Simulation summary

Crystal & System & Functional & Remark & Initial-state O 1s core-level shift (CLS) from the mean O binding energy in the defect-free film [eV] & Initial-state O 1s core-level shift (CLS) from the same atom's binding energy in the pristine structure [eV] \\
\hline
a-InGaZnO$_4$ (low density, 4.75 g/cc) & O atom (bonded to 2 Ga and 1 Zn; 3.13 Å from the defect) at an O vacancy (charge +2; the missing O was bonded to 2 In and 1 Ga; nearest metals Ga at 1.7 Å, In at 2.5 Å, In at 2.7 Å, Zn at 3.1 Å and In at 3.4 Å) & r²SCAN & not checked against measurements; a learned potential made the glass; without the cell's charged background, about 0.2 eV higher per unit of positive charge; with the core hole its sign may differ & 0.41 & 0.27 \\